{"compound": "SrAlSi", "space_group": "P4/nmm", "method": "N12", "N(E) within ~0.2 eV of EF [states/eV per atom]": 0.636}
{"compound": "Zr6HfAl", "space_group": "P-6m2", "system": "on the lattice of Ti6HfAl", "method": "rev-vdW-DF2", "N(E) within ~0.2 eV of EF [states/eV per atom]": 0.593}